Computed values

Crystal  Method  Remark  Result
rhombohedral alumina(01-12)/SrCaGe(100), coincidence cell 2  r²SCAN+rVV10  -  work of separation 1.02 J/m²; shortest distance across 2.41 Å; interface dipole 0.996 eV
Fm-3m Rh(110) on R-3c LaAlO3(10-14)  r²SCAN+rVV10  this method failed a lab check: work of separation  work of separation 1.77 J/m²
zinc oxide (10-10)/calcium chromate (110)  r²SCAN+rVV10  -  work of separation 0.701 J/m²; shortest distance across 2.00 Å; interface dipole 0.0882 eV
P-6m2 NbN(10-10) on P63/mmc AgCoO2(10-10)  r²SCAN+rVV10  this method failed a lab check: work of separation  work of separation 1.66 J/m²